{"formula": "Ta4W3Ru", "sg": "Pmmm", "xc": "r2SCAN meta-GGA", "bulk modulus B_0 [GPa]": 264}
{"formula": "cubic Ti3Sb", "xc": "GGA-PBEsol", "bulk modulus B_0 [GPa]": 130}